## BeAg2SnSe4 (space group I-42m), B substituting for Be, 1 in 4
DFT (r2SCAN) results
substitutional energy: 2.18 eV

## VCo3 (space group Pm-3m), Nb substituting for Co, 1 in 24
DFT (LDA) results
remark: doubtful: it includes the strain energy of another functional's geometry
substitutional energy: 1.43 eV

## Ba<sub>3</sub>PtO<sub>4</sub> (space group I4/mmm), Fe<sub>Pt</sub> defect, 1 of 4 replaced
mBEEF results
remark: doubtful: it includes the strain energy of another functional's geometry
substitutional energy: -0.70 eV

## fergusonite LuTaO<sub>4</sub> (space group C2/c), Cr<sub>Lu</sub> defect, 1 of 4 replaced
hybrid DFT (HSE06) results
substitutional energy: 5.29 eV